Simulation summary

We ran PBE on CuCo in P3̄m1, #164 and found that its average DOS within approximately ±0.2 eV of the Fermi level is 0.559 states/eV per atom, its average vF is 4.633 10⁵ m/s, its spin polarisation in the vicinity of the Fermi level is -45.59 % and its largest atomic spin magnetic moment is 1.598 Bohr magnetons. We ran r2SCAN on Pb₃Se₂Te in P2₁/m, #11 and found that its calculated smallest direct gap is 0.719 eV. When Al₈Pb₃In in P3̄m1, #164 is calculated with MACE-MPA-0 (machine-learned potential), the elastic stiffness c44 is 7.23 GPa, the maximum phonon frequency at Γ (simulation cell) is 239.6 cm⁻¹, the polycrystalline Poisson's ratio ν (Hill average) is 0.437, the longitudinal wave velocity of the polycrystalline aggregate is 2.966 km/s, the transverse acoustic velocity vT in polycrystalline form is 0.993 km/s and the Debye temperature from elastic constants is 119.5 K. When AgAu in Pmmn, #59 is calculated with rSCAN, the average DOS within approximately ±0.2 eV of the Fermi level is 0.275 states/eV per atom.